DFT results

compound; symmetry; system; theory; remark; binding energy (positive if they attract) (Fermi level at mid-gap) [eV]; binding energy (positive if they attract) (Fermi level at the conduction band's bottom) [eV]; binding energy (positive if they attract) (between neutral defects) [eV]
zinc-blende SiGe; F-43m; P on Ge's site next to interstitial F, an ordered alloy; HSE; F_i can rearrange into a lower defect; 0.61; 0.61; 1.71